With r2SCAN, we obtain for NdZnPO [R-3m] a mean Bader basin volume (Nd) of 17.7 Å³, a mean Bader basin volume (Zn) of 13.5 Å³, a mean Bader basin volume (P) of 25.1 Å³ and a mean Bader basin volume (O) of 14.9 Å³.